1. Ca3Y2Ge5 [No. 63], (010) surface plane, another cut: DFT (r2SCAN) vacuum work function 2.12 eV
2. α-CuInSe2: DFT (r2SCAN) density 5.68 g cm⁻³, cohesive energy per atom 3.40 eV atom⁻¹, density of states at the Fermi level 0.002 per eV per atom [observed: density 5.77 g/cm³ (chalcopyrite), cohesive energy 3.239 eV per atom (mass spectrometry)]
3. Cd30SnSe22S10 [No. 8], (11-1) surface plane: r2SCAN+rVV10 γ_surf 0.51 J m-2
4. Ti6TaSnO [No. 31], (103) surface plane: DFT (r2SCAN) γ_surf 2.01 J m-2
5. Mg2SnS4 [No. 91]: r2SCAN+rVV10 density 3.29 g cm⁻³, energy above the convex hull of competing phases 18 meV/atom, cohesive energy per atom 3.93 eV atom⁻¹ [observed: Mg2SnS4 (orthorhombic, Pnma): density 3.237 g/cm³ (single crystal, calculated from X-ray cell)]
6. Ti3ZnC2 [No. 194]: DFT (r2SCAN) ΔEf -0.78 eV atom⁻¹
7. Cu3TaTeSe3 [No. 160]: HSEsol ΔEf -0.58 eV atom⁻¹
8. Cu3Zn2TaO6 [No. 12]: DFT (r2SCAN) density 6.92 g cm⁻³, energy above the convex hull of competing phases 62 meV/atom, cohesive energy per atom 4.87 eV atom⁻¹
9. Ca2Fe9Al8 [No. 166], (10-11) surface plane: RPBE (remark: on (10−11), next to Al, Ca and Fe) activation barrier Ea for dissociating gaseous N2 on the surface, calculated with the RPBE functional 0.61 eV, activation barrier Ea for N2(ads) dissociation calculated with the RPBE functional 1.39 eV, RPBE energy of the N2 dissociation transition state relative to the gas-phase molecule and clean surface 0.61 eV
10. In2(CN2)3 [No. 167]: r2SCAN+rVV10 ΔEf -0.07 eV atom⁻¹
11. CsHf2Zr2N5 [No. 164]: r2SCAN+rVV10 net spin moment 0.00 μB/atom
12. Ba4Sn3O10 [I4/mmm]: hybrid DFT (HSE06) net spin moment 0.00 μB/atom